r2SCAN gives Cu2PdGeO5 [Cmc21] (remark: the magnetic order is undecided) a total magnetic moment per atom of 0.06 μ_B/atom.
r2SCAN predicts that LiNb2VRh4Sb3Te [P-42m] has a total magnetic moment per atom of 0.08 μ_B/atom.
r2SCAN predicts that ZrTiMn2Ge2 [Amm2] has a total magnetic moment per atom of 0.90 μ_B/atom.
r2SCAN+rVV10 gives PtIn2Se5 [I4_1] a total magnetic moment per atom of 0.00 μ_B/atom.